Task: estimate the HSE06 result for WCoPt₆ [No. 69].
Answer: calculated energy band gap 0.00 eV